compound & space group & functional & formation energy [eV/atom] \\
\hline
Ga$_5$N$_2$PAs$_2$ & R3m & HSE & -0.18 \\